First-principles data

## Ge point defect in the Al34Ga14N48 host
Our DFT code (r2SCAN, Freysoldt) results
(+/−) depth: 0.00522 eV
correlation energy U: 0.0874 eV
optical ionisation energy: 1.62 eV

## PoO2 (Fm-3m)
r2SCAN+rVV10 results
net magnetic moment: 0.0 μB/atom

## Ni9S8 (Fm-3m, cubic)
r2SCAN+rVV10 results
volume: 15 Å³/atom

## CsCl-type ThSb
r2SCAN meta-GGA results
net magnetic moment: 0.4 μB/atom

## Al-doped 4H-SiC (N_Al = 10^20.2 cm⁻³, T_growth = 1600 °C, anion share = 0.8)
Our DFT code (r2SCAN) results
log10 of the holes per cm³: 19.77
acceptor level: 0.160 eV
log10 of the compensating charge per cm³: 15.94
supersaturation: 0.143 eV

## Cs2SnCl4 (Aea2, orthorhombic)
HSE06 hybrid DFT results
computed band gap: 3.5 eV

## (01-12)-oriented KScSeS surface (P3m1, trigonal)
band alignment in G0W0 (on r2SCAN's bands) results
ionisation energy by G0W0: 5.32 eV
electron affinity by G0W0: 2.11 eV

## (110)-oriented LuRh2Sb surface (Fm-3m, cubic)
r2SCAN meta-GGA results
work function: 3.6 eV

## Ga knocked out of GaP at −1% strain
VASP (LDA) results
displacement threshold: 9.86 eV
barrier against return: 0.426 eV
pair's relaxation volume: -4.06 Å³

## Fe5S12 (C2/m)
r2SCAN+rVV10 results
computed band gap: 0.0 eV

## Cs3As2Cl9 (P-3m1, trigonal)
r2SCAN+rVV10 (on a learned potential's structures, which DFT didn't relax again where its forces were small, with any size correction from that potential's own relaxations) results
migration barrier for Cl by vacancies in all three directions: 0.82 eV

## layer of wurtzite-phase BP 9 micrometres thick containing 2 × 10¹⁵ dopants per cubic centimetre
PBE bands corrected to HSE06 with PBE electron-phonon scattering, in energy-diffusion and device equations results
breakdown voltage: 617 V
peak field at breakdown: 0.867 MV/cm

## TlBi4O4Cl7 (C2221, orthorhombic)
HSE06+D3 results
density: 6.86 g/cm³
energy above competing phases: 13 meV/atom

## Tl3NbS4 (I-43m, cubic)
G0W0 with spin-orbit coupling results
computed band gap: 2.9 eV
observed: optical gap 2.5 eV (optical transmittance edge)

## ZrNbSnSb (P21)
r2SCAN meta-GGA results
net magnetic moment: 0.0 μB/atom

## Pt5GaP (P4/mmm, tetragonal)
r2SCAN meta-GGA results
computed band gap: 0.0 eV